Compound; Space group; System; Theory; Remark; Result
CaZr4(PO4)6; R-3; -; r2SCAN meta-GGA; -; static dielectric constant 9.2
Ba2Zr3O8; C2/m; electrons; HSE06 with spin–orbit coupling; -; "thermoelectric power (TEP) at 900 K with doping of 1e+18 per cubic centimetre -738 μV K⁻¹; thermoelectric power (TEP) at 900 K with doping of 1e+19 per cubic centimetre -540 μV K⁻¹; thermoelectric power (TEP) at 900 K with doping of 1e+20 per cubic centimetre -344 μV K⁻¹; thermoelectric power (TEP) at 900 K with doping of 1e+21 per cubic centimetre -168 μV K⁻¹"
SrAuF6; P-1; at 300 K; r2SCAN meta-GGA; -; "κ_lat (a axis) 1.9 W m-1 K-1; κL along b 1.5 W m-1 K-1; κL along c 1.8 W m-1 K-1"
Sr₂Ca₂BiSbO; I4mm, No. 107; holes; HSE06 with spin–orbit coupling; -; "thermoelectric power (TEP) at 900 K with doping of 1e+18 per cubic centimetre 527 μV K⁻¹; thermoelectric power (TEP) at 900 K with doping of 1e+19 per cubic centimetre 351 μV K⁻¹; thermoelectric power (TEP) at 900 K with doping of 1e+20 per cubic centimetre 170 μV K⁻¹; thermoelectric power (TEP) at 900 K with doping of 1e+21 per cubic centimetre 49 μV K⁻¹"
Ca₃PI₃; I4₁32, No. 214; -; r²SCAN+rVV10; -; "Ca RMS displacement per axis at 0 K 0.054 Å; P RMS displacement per axis at 0 K 0.053 Å; I RMS displacement per axis at 0 K 0.045 Å"
intermetallic YMn₈Fe₄; Cm, No. 8; -; r2SCAN meta-GGA; -; "rms vibrational amplitude of Y in the a direction at 298 K 0.080 Å; Y rms displacement from equilibrium along b, ⟨u_b²⟩^(1/2), at 298 K 0.073 Å; u_rms of Y along c at 298 K 0.079 Å; rms vibrational amplitude of Mn in the a direction at 298 K 0.077 Å; Mn rms displacement from equilibrium along b, ⟨u_b²⟩^(1/2), at 298 K 0.079 Å; u_rms of Mn along c at 298 K 0.077 Å"
SbSiSe₃; R3̄, No. 148; holes; r²SCAN with spin–orbit coupling; The undoped crystal's own electrons and holes change the coefficient by 10 μV/K or more up to 10¹⁹ per cm³ at 900 K, and the second set's often at heavier doping and lower temperature too. Those values hang on the gap, and on giving electrons and holes the same relaxation time. r2SCAN usually makes a gap too narrow. HSE06 gives these bands a gap of 0.89 eV; "maximum PF/τ at room temperature 5.3 ×10¹⁰ W/(m K² s); maximum PF/τ at 600 K 16 ×10¹⁰ W/(m K² s); maximum PF/τ at 900 K 32 ×10¹⁰ W/(m K² s)"
TaO(PO4); P4/n; holes; HSE06 with spin–orbit coupling; -; "thermoelectric power (TEP) at 600 K with doping of 1e+18 per cubic centimetre 804 μV K⁻¹; thermoelectric power (TEP) at 600 K with doping of 1e+19 per cubic centimetre 606 μV K⁻¹; thermoelectric power (TEP) at 600 K with doping of 1e+20 per cubic centimetre 408 μV K⁻¹; thermoelectric power (TEP) at 600 K with doping of 1e+21 per cubic centimetre 214 μV K⁻¹"
MgZn₂WO₆ (magnesium zinc tungsten oxide); R3, No. 146; -; r2SCAN meta-GGA; signs depend on the cell's orientation; "piezoelectric modulus e11 -0.40 C m⁻²; piezoelectric modulus e14 0.06 C m⁻²; piezoelectric modulus e15 -0.68 C m⁻²; piezoelectric modulus e22 -0.04 C m⁻²; piezoelectric modulus e31 0.39 C m⁻²; piezoelectric modulus e33 -1.68 C m⁻²"
Zr5Rh3; P63/mcm; -; r2SCAN meta-GGA; -; electron-phonon resistivity at 300 K 180.0 μΩ cm
TcO3F; P21/c; -; HSE06 hybrid DFT; -; "optical permittivity ε_opt 3.38; refractive index 1.84; birefringence 0.186; sub-bandgap reflectance 0.087; clamped-ion polarisability 6.87 Å³ per formula unit"
Dy2NiMnO6; P21/c; -; r²SCAN+U; -; "largest phonon frequency in the Brillouin zone 675 cm⁻¹; highest longitudinal-optic mode frequency at the Brillouin zone centre 669 cm⁻¹; mean vibrational frequency 351 cm⁻¹; θD (from mean phonon frequency) 674 K; largest gap in the vibrational density of states (VDOS) 7 cm⁻¹; ZPE 65.4 meV/atom"
SrGaAsO; P6₃mc, No. 186; -; r2SCAN meta-GGA; signs depend on the cell's orientation; "frequency-doubling coefficient d33 -6.57 pm/V; frequency-doubling coefficient d31 -3.69 pm/V"
spinel CoFe2O4; Fd-3m; -; r²SCAN+U; -; "largest phonon frequency in the Brillouin zone 659 cm⁻¹; mean vibrational frequency 353 cm⁻¹; θD (from mean phonon frequency) 677 K; largest gap in the vibrational density of states (VDOS) 12 cm⁻¹; ZPE 65.6 meV/atom; specific heat at constant volume at 298 K 0.576 J/g·K"
BaMg₂Ti₂O₇ (barium magnesium titanium oxide); Imm2, No. 44; negative charge carriers (e⁻); HSE06 with spin–orbit coupling; -; "thermoelectric power (TEP) at room temperature with doping of 1e+18 per cubic centimetre -645 μV K⁻¹; thermoelectric power (TEP) at room temperature with doping of 1e+19 per cubic centimetre -447 μV K⁻¹; thermoelectric power (TEP) at room temperature with doping of 1e+20 per cubic centimetre -255 μV K⁻¹; thermoelectric power (TEP) at room temperature with doping of 1e+21 per cubic centimetre -96 μV K⁻¹"
Ba2Zn2Ga2Cr7Sn2O22; P-3m1; at 600 K; r²SCAN+U; "metallic, and in good metals electrons carry most of the heat; the lattice part leaves out scattering by electrons, so may be too high"; "κL along a in a single 100 nm grain 3.1 W m-1 K-1; lattice thermal conductivity along the b axis within a single 100 nm grain 3.1 W m-1 K-1; intragrain lattice thermal conductivity along c for a grain size of 100 nm 1.3 W m-1 K-1"